DFT results

[PBEsol on HSE06 geometries] m-HfO2, complex of a substitutional Nb impurity at the Hf site and the O vacancy, charge 0, spin 1/2, on the O site with 4 Hf at a mean 2.20 Å, about C1 symmetry, nucleus: Hf with 7 O at 2.04 to 2.26 Å, 3.32 Å from the atom with the most spin (remark: hardly checked against measurements for such a metal; the isotropic part lacks core polarization): ¹⁷⁷Hf Fermi contact hyperfine interaction = 6.23 MHz, dipolar ¹⁷⁷Hf hyperfine coupling constant T (A∥ = a_iso + 2T) = 0.27 MHz